With MACE-MPA-0 (machine-learned potential), we obtain for Co-site Zn (Zn_Co) in Co2AlSi2 in P-3m1 (1 out of 12) a ΔE_sub of 2.1 eV.
With r2SCAN-L, we obtain for Ru-site Ir (Ir_Ru) in pyrite-type RuO2 (1 out of 8) (remark: doubtful: it includes the strain energy of another functional's geometry) a ΔE_sub of 0.8 eV.
With mBEEF, we obtain for S substituting for O (site 1 of 4) in Nb2TiVO8 in Imm2 (1 in 24) (remark: doubtful: it includes the strain energy of another functional's geometry) a ΔE_sub of 4.2 eV.
Calculations on Sb-site Ge (Ge_Sb) in ScSbO4 in I41md (1 out of 4) with r2SCAN yield a ΔE_sub of 1.9 eV.
With r2SCAN-L, we obtain for Al-site Au (Au_Al) in Heusler TiCu2Al (1 out of 8) (remark: doubtful: it includes the strain energy of another functional's geometry) a ΔE_sub of 0.4 eV.
With r2SCAN, we obtain for Sn-site In (In_Sn) in Cd2Sn2PSb3 in C2 (1 out of 8) a ΔE_sub of 0.0 eV.
With PBEsol, we obtain for Te-site Bi (Bi_Te) (site 3 of 8) in W2MoVTe8 in P3m1 (1 out of 24) (remark: doubtful: it includes the strain energy of another functional's geometry) a ΔE_sub of 1.2 eV.
Calculations on As-site Ti (Ti_As) in Ag2VAsO6 in P-1 (1 out of 4) with GAM (remark: doubtful: it includes the strain energy of another functional's geometry) yield a ΔE_sub of -2.4 eV.
With r2SCAN, we obtain for P substituting for Te in HgTe in F-43m (1 in 16) a ΔE_sub of 1.0 eV.
With r2SCAN+D3(BJ)-ATM, we obtain for Mg substituting for Ge in stannite Cu2CdGeSe4 in I-42m (1 in 5) a ΔE_sub of -1.2 eV.
With optPBE-vdW, we obtain for Hg-site Cu (Cu_Hg) in HgPo in P3121 (1 out of 12) (remark: doubtful: it includes the strain energy of another functional's geometry) a ΔE_sub of 0.5 eV.
With r2SCAN, we obtain for In substituting for Co in Mn2CoAl in F-43m (1 in 8) (remark: doubtful) a ΔE_sub of 0.9 eV.
Calculations on Bi substituting for Sr in RaSrBr4 in R-3m (1 in 4) with r2SCAN yield a ΔE_sub of 6.6 eV.
Calculations on O-site Cl (Cl_O) in Ca3ZnO in R-3m (1 out of 7) with r2SCAN yield a ΔE_sub of 3.5 eV.
Calculations on Cd substituting for Ga (site 2 of 5) in Ba2CuGa7 in Cmm2 (1 in 21) with HSE06 yield a ΔE_sub of 0.4 eV.
Calculations on Na substituting for Si in beta-MoSi2 in P6222 (1 in 18) with rev-vdW-DF2 (remark: doubtful: it includes the strain energy of another functional's geometry) yield a ΔE_sub of 2.5 eV.